Simulation summary

We ran HSE06-D3(BJ)//r²SCAN+rVV10 on the etch step (*O)3SiF + HCl(g) + NH3(g) → (*O)2SiClF + *OH + NH3(g) (HCl breaking the Si-O back bond, with NH3 as the proton's relay) on α-cristobalite SiO2(101) with 4.9 single silanols per nm² (1.63 nm² cell) and found that its calculated thin-slab bandgap (before the etch step, surface states included) is 7.75 eV, its pre-reaction highest occupied energy level of the slab with respect to vacuum is -9.15 eV, its LUMO level of the slab before the etch step (E_vac = 0) is -1.40 eV, its calculated E_g (thin slab with surface states, after the step, any gaseous product desorbed) is 7.64 eV, its vacuum-aligned highest occupied level of the product slab, free of gaseous products is -9.09 eV and its lowest unoccupied energy level of the slab relative to vacuum after the reaction step and removal of any gaseous product is -1.45 eV.